{"formula": "Lu4FeMg3", "sg": "P4/mmm", "xc": "r2SCAN+rVV10", "formation energy from the elements [eV atom⁻¹]": 0.0}
{"formula": "Zr4TlCdC2", "sg": "P-6m2", "xc": "DFT (LDA)", "remark": "doubtful: it includes the strain energy of another functional's geometry", "formation energy from the elements [eV atom⁻¹]": -0.7}
{"formula": "Zr6AuSn", "sg": "Pm-3", "xc": "DFT (PBEsol)", "formation energy from the elements [eV atom⁻¹]": -0.4}
{"formula": "Zn2HfGeO6", "sg": "R3", "xc": "SevenNet-0 (machine-learned potential)", "formation energy from the elements [eV atom⁻¹]": -2.1}